Computed values

HSE run on Ca2ScSbO6 (P21/c), Fe on Sc's site finished: transition level above valence band (+2/+1) = 0.52 eV, transition level below conduction band (+2/+1) = 5.26 eV, transition level above valence band (+1/0) = 0.57 eV, transition level below conduction band (+1/0) = 5.21 eV, transition level above valence band (0/-1) = 3.50 eV, transition level below conduction band (0/-1) = 2.28 eV
HSE run on LiNbO3-type TiMgO₃ (R3c, rhombohedral), native Ti interstitial finished: transition level above valence band (+4/+3) = 2.91 eV, transition level below conduction band (+4/+3) = 2.20 eV, transition level above valence band (+3/+2) = 3.57 eV, transition level below conduction band (+3/+2) = 1.54 eV
HSE run on ordered SrSe₀.₇₅S₀.₂₅ (P4/mmm, tetragonal), Ho-on-Sr substitution, site at 0 0 0, multiplicity 1, Wyckoff letter a (remark: further charges may be stable; 4f levels left out) finished: transition level above valence band (+1/0) = 3.05 eV, transition level below conduction band (+1/0) = 0.05 eV
r²SCAN with HSE06 band edges run on BaSi₇N₁₀ (Pc, monoclinic), Mn-on-Si substitution, site at 0.42 0.03 0.34, multiplicity 2, Wyckoff letter a (remark: further charges may be stable) finished: transition level above valence band (+1/0) = 1.60 eV, transition level below conduction band (+1/0) = 3.68 eV, transition level above valence band (0/-1) = 2.44 eV, transition level below conduction band (0/-1) = 2.83 eV, transition level above valence band (-1/-2) = 3.16 eV, transition level below conduction band (-1/-2) = 2.12 eV
r²SCAN with HSE06 band edges run on barium palladium sulfide (BaPd₂S₄) (P2₁/m, monoclinic), H interstitial (remark: further charges may be stable) finished: transition level above valence band (+1/-1) = 1.27 eV, transition level below conduction band (+1/-1) = 0.52 eV
r²SCAN with HSE06 band edges run on scheelite-type LaAsO₄, As vacancy (remark: further charges may be stable) finished: transition level above valence band (+3/+2) = 0.92 eV, transition level below conduction band (+3/+2) = 5.36 eV, transition level above valence band (+2/+1) = 2.17 eV, transition level below conduction band (+2/+1) = 4.11 eV, transition level above valence band (+1/0) = 2.62 eV, transition level below conduction band (+1/0) = 3.66 eV
DD-RSH-CAM run on Al2CS (I-42d), S vacancy (remark: further charges may be stable) finished: transition level above valence band (+2/+1) = 1.62 eV, transition level below conduction band (+2/+1) = 1.29 eV, transition level above valence band (+1/0) = 1.82 eV, transition level below conduction band (+1/0) = 1.08 eV
HSE run on TaSmNaKO₅ (P4/nmm, tetragonal), Ni-on-Ta substitution (remark: 4f levels left out) finished: transition level above valence band (0/-1) = 0.99 eV, transition level below conduction band (0/-1) = 4.09 eV, transition level above valence band (-1/-2) = 2.32 eV, transition level below conduction band (-1/-2) = 2.76 eV, transition level above valence band (-2/-3) = 3.45 eV, transition level below conduction band (-2/-3) = 1.62 eV